DFT results

Crystal & System & Theory & Remark & Result \\
\hline
bare Ru(0001) slab & reaction Ru(EtCp)2 → C14H17Ru* + H* (by C-H scission; Ru(EtCp)2 = bis(ethylcyclopentadienyl)ruthenium) at a full inhibitor layer of 1,2-ethanedithiol (bound by ethanedithiol → C2H5S2* + ½ H2; 3.2 per nm²), in-plane cell area 1.57 nm², pressure of the gas 10 Pa & transition-state theory on r2SCAN+rVV10 & not checked against measurements; the inhibitors move aside, over an unknown barrier; with estimated vibrations & Arrhenius activation energy for reaction from the adsorbed state (250 °C) 0.90 eV; log10 of the prefactor of the reaction from the adsorbed state in s⁻¹ at 250 °C 12.8; log10 of the first-order rate constant for reaction of the adsorbed species, in s⁻¹, at 250 °C 4.2; base-10 logarithm of the reactive sticking coefficient, 250 °C -7.5 \\
SiOCH model surface of methylated a-SiO$_2$ (2.8 Si-CH$_3$/nm², 1.4 OH/nm²) & reaction O-H* + Ru(cymene)(chd) → O-Ru(cymene)(chd·H)* (Ru(cymene)(chd) = (1,3-cyclohexadiene)(p-cymene)ruthenium) at a full inhibitor layer of acetic acid (bound by AcOH + OH* → C2H3O2* + H2O; 0.7 per nm²), in-plane cell area 1.45 nm², pressure of the gas 10 Pa & transition-state theory on r2SCAN+rVV10 & not checked against measurements; from a constrained structure, not a true saddle; one patch of a glass that a learned potential made; the slab may have a lower form; with estimated vibrations & Arrhenius activation energy for reaction from the adsorbed state (250 °C) 1.91 eV; log10 of the prefactor of the reaction from the adsorbed state in s⁻¹ at 250 °C 11.9; log10 of the first-order rate constant for reaction of the adsorbed species, in s⁻¹, at 250 °C -6.6; log10 k$_r$ (reverse reaction, k$_r$ in s⁻¹) at 250 °C -0.1; log10 of the forward turnover frequency in s⁻¹ at 250 °C, neglecting the reverse reaction -15.2 \\
bare W(110) & reaction HBpin → B(pin)* + H* (HBpin = pinacolborane), 1.13 nm² cell, gas at 10 Pa & transition-state theory on rev-vdW-DF2//r2SCAN+rVV10 & this method missed its lab check on sticking probabilities & Arrhenius activation energy for reaction from the adsorbed state (250 °C) 0.06 eV; log10 of the first-order rate constant for reaction of the adsorbed species, in s⁻¹, at 250 °C 12.9; log10 k$_r$ (reverse reaction, k$_r$ in s⁻¹) at 250 °C 10.4; base-10 logarithm of the reactive sticking coefficient, 250 °C 0.0 \\
non-crystalline HfO$_2$ with 6.7 surface OH groups per square nanometer & reaction O-H* + Hf(OtBu)4 → O-Hf(OtBu)3* + tBuOH (Hf(OtBu)4 = tetrakis(tert-butoxo)hafnium) at a full inhibitor layer of acetylacetone (enol) (bound by Hacac + OH* → C5H7O2* + H2O; 3.3 per nm²), less one molecule per cell,, in-plane cell area 1.19 nm², pressure of the gas 10 Pa & transition-state theory on optB88-vdW//r2SCAN+rVV10 & not checked against measurements; a surface atom is drawn up, over an unknown barrier; an unconfirmed saddle; crowded by its periodic images; one patch of a glass that a learned potential made; with estimated vibrations & Arrhenius activation energy for reaction from the adsorbed state (250 °C) 1.75 eV; log10 of the first-order rate constant for reaction of the adsorbed species, in s⁻¹, at 250 °C -8.1 \\
β-Si$_3$N$_4$(0001) (surface coverage per nm²: 6.0 Cl, 6.0 NH) & reaction Cl* + BuSH → SBu* + HCl (BuSH = butanethiol), in-plane cell area 1.50 nm², pressure of the gas 10 Pa & transition-state theory on HSE06-D3(BJ)//r2SCAN+rVV10 & r2SCAN+rVV10 missed its lab check on sticking probabilities & Arrhenius activation energy for reaction from the adsorbed state (250 °C) 1.97 eV; log10 of the first-order rate constant for reaction of the adsorbed species, in s⁻¹, at 250 °C -8.1; log10 k$_r$ (reverse reaction, k$_r$ in s⁻¹) at 250 °C -5.2; base-10 logarithm of the reactive sticking coefficient, 250 °C -21.5 \\
bare Cu(111) slab & reaction RuO4 → RuO3* + O* at a full inhibitor layer of 2,2,6,6-tetramethyl-3,5-heptanedione (enol) (bound by Hthd → C11H19O2* + ½ H2; 1.3 per nm²), less one molecule per cell,, in-plane cell area 1.48 nm², pressure of the gas 10 Pa & transition-state theory on rev-vdW-DF2//r2SCAN+rVV10 & not checked against measurements; the inhibitors move aside, over an unknown barrier; with estimated vibrations & Arrhenius activation energy for reaction from the adsorbed state (250 °C) 0.93 eV; log10 of the first-order rate constant for reaction of the adsorbed species, in s⁻¹, at 250 °C 4.2; log10 k$_r$ (reverse reaction, k$_r$ in s⁻¹) at 250 °C 9.8; log10 of the forward turnover frequency in s⁻¹ at 250 °C, neglecting the reverse reaction 4.0 \\
non-crystalline Al$_2$O$_3$ with 7.2 surface OH groups per square nanometer & reaction [C4H9O3P]H* + MoF6 → [C4H9O3P]MoF5* + HF at a full inhibitor layer of butylphosphonic acid (bound by BuPO3H2 + OH* → PC4H10O3* + H2O; 5.4 per nm²), less one molecule per cell,, in-plane cell area 1.11 nm², pressure of the gas 10 Pa & transition-state theory on rev-vdW-DF2//r2SCAN+rVV10 & not checked against measurements; from a constrained structure, not a true saddle; one patch of a glass that a learned potential made; the reference layer relaxed to a lower form; the slab has a lower form; with estimated vibrations & Arrhenius activation energy for reaction from the adsorbed state (400 °C) 0.62 eV; log10 of the first-order rate constant for reaction of the adsorbed species, in s⁻¹, at 400 °C 5.2; base-10 logarithm of the reactive sticking coefficient, 400 °C -6.4 \\
bare TiN(100) slab & reaction RuCp2 → C10H9Ru* + H* (by C-H scission, with the H going to the surface's N; RuCp2 = bis(cyclopentadienyl)ruthenium) at a full inhibitor layer of pyridine (bound by pyridine → C5H4N* + ½ H2; 4.5 per nm²), less one molecule per cell,, in-plane cell area 1.78 nm², pressure of the gas 10 Pa & transition-state theory on rev-vdW-DF2//r2SCAN+rVV10 & not checked against measurements; a higher saddle may lie on the way; an unconfirmed saddle; other bonds change too; the inhibitors move aside, over an unknown barrier; with estimated vibrations & Arrhenius activation energy for reaction from the adsorbed state (250 °C) 2.10 eV; log10 of the first-order rate constant for reaction of the adsorbed species, in s⁻¹, at 250 °C -7.5; log10 k$_r$ (reverse reaction, k$_r$ in s⁻¹) at 250 °C 11.1; log10 of the forward turnover frequency in s⁻¹ at 250 °C, neglecting the reverse reaction -15.9 \\